First-principles data

Q: What does r2SCAN+rVV10 give for perovskite CaTiO3 with 1 Ge for Ti in 8 formula units (stress-free, space group P-1) (remark: not checked against measurements)?
A: The Ti effective coordination number is 6, the greatest distance of any Ti atom from its ideal site is 0.00 Å, the average bond length at the Ge sites is 1.908 Å, the min. Ge bond length is 1.902 Å, the Ge effective coordination number is 6 and the greatest distance of any Ge atom from its ideal site is 0.00 Å.

Q: What does r2SCAN+rVV10 give for HfO2:Ti (6.25 cat%) in the monoclinic P21/c phase (in-plane cell vectors of the polar phase's (001) plane scaled by +3% biaxial strain, own orientation of lowest energy, one special quasi-random Hf30Ti2O64 cell)?
A: The effective coordination number of titanium is 5.4, the d_mean(Ti), bond length is 1.997 Å, the effective coordination number of hafnium is 6.6, the d_mean(Hf), bond length is 2.128 Å, the effective coordination number of oxygen is 3.4 and the d_mean(O), bond length is 2.122 Å.

Q: What does r2SCAN+rVV10 give for BaTiO3 (perovskite) ((110) thin film, +2% in-plane biaxial strain, Cm symmetry) (remark: not checked against measurements)?
A: The Ti effective coordination number is 4.6, the greatest distance of any Ti atom from its ideal site is 0.24 Å and the greatest distance of any O atom from its ideal site is 0.05 Å.

Q: What does r2SCAN+rVV10 give for Ruddlesden-Popper Sr5Ti4O13 ((001) film at 0% biaxial strain, space group Ccce) (remark: not checked against measurements)?
A: The Ti effective coordination number is 6, the greatest distance of any Ti atom from its ideal site is 0.05 Å and the greatest distance of any O atom from its ideal site is 0.11 Å.

Q: What does r2SCAN+rVV10 give for the tetragonal polymorph of ZrO2 (P42/nmc) with titanium replacing 12.5% of the host cations (in-plane cell vectors of the polar phase's (001) plane scaled by -2% biaxial strain, own orientation of lowest energy, one special quasi-random Zr28Ti4O64 cell)?
A: The effective coordination number of titanium is 4.9, the d_mean(Ti), bond length is 1.913 Å, the effective coordination number of zirconium is 6.7, the d_mean(Zr), bond length is 2.133 Å, the effective coordination number of oxygen is 3.2 and the d_mean(O), bond length is 2.099 Å.

Task: estimate the r2SCAN+rVV10 result for rutile-type TiO2 with 2 substitutional Al on the Ti sublattice and 1 vacancy on the O sublattice per 16-formula-unit cell (lowest arrangement found, (110) film strained 50% of the way to the lattice of MoO2, space group Cm) (remark: not checked against measurements; the rutile cell can't hold a distortion that may lower it; for one orientation of the dopants).
Answer: Ti effective coordination number 5.5, greatest distance of any Ti atom from its ideal site 0.38 Å and greatest distance of any O atom from its ideal site 0.17 Å

Q: What does r2SCAN+rVV10 give for perovskite SrTiO3 with 1 Y for Ti and 1 interstitial H in 8 formula units (lowest arrangement found, stress-free, space group P1) (remark: not checked against measurements)?
A: The Ti effective coordination number is 5.3, the greatest distance of any Ti atom from its ideal site is 0.22 Å, the average bond length at the Y sites is 2.190 Å, the min. Y bond length is 2.164 Å, the Y effective coordination number is 6 and the greatest distance of any Y atom from its ideal site is 0.06 Å.

Task: estimate the r2SCAN+rVV10 result for rutile-type TiO2 with 2 substitutional Ga on the Ti sublattice and 1 vacancy on the O sublattice per 8-formula-unit cell ((110) film strained to lattice-match RuO2, minimum-energy configuration among those sampled, P1 space group) (remark: not checked against measurements; for one orientation of the dopants).
Answer: Ti effective coordination number 5.5, greatest distance of any Ti atom from its ideal site 0.34 Å and greatest distance of any O atom from its ideal site 0.26 Å

Q: What does r2SCAN+rVV10 give for RP Sr3Ti2O7 ((001) film clamped to the lattice of SrVO3, space group Ccce) (remark: not checked against measurements)?
A: The Ti effective coordination number is 5.9, the greatest distance of any Ti atom from its ideal site is 0.03 Å and the greatest distance of any O atom from its ideal site is 0.09 Å.

Q: What does r2SCAN+rVV10 give for anatase-phase TiO2 in which cerium replaces 4 of the titanium atoms in 8 formula units (stress-free P21 structure, one SQS configuration) (remark: not checked against measurements; the anatase cell is probably only metastable; the anatase cell is partly reconstructed)?
A: The Ti effective coordination number is 4.9, the greatest distance of any Ti atom from its ideal site is 0.73 Å and the greatest distance of any O atom from its ideal site is 0.79 Å.

Q: What does r2SCAN+rVV10 give for an anatase-based superlattice with TiO2 and SnO2 layers parallel to the (001) plane (sublayers of 1 and 1 cation planes, respectively, stress-free I-4m2 structure) (remark: not checked against measurements)?
A: The Ti effective coordination number is 6, the greatest distance of any Ti atom from its ideal site is 0.00 Å and the greatest distance of any O atom from its ideal site is 0.13 Å.

Task: estimate the r2SCAN+rVV10 result for RP Sr2TiO4 (sp. gr. I4/mmm, zero applied stress) (remark: not checked against measurements).
Answer: Ti effective coordination number 6, greatest distance of any Ti atom from its ideal site 0.00 Å and greatest distance of any O atom from its ideal site 0.04 Å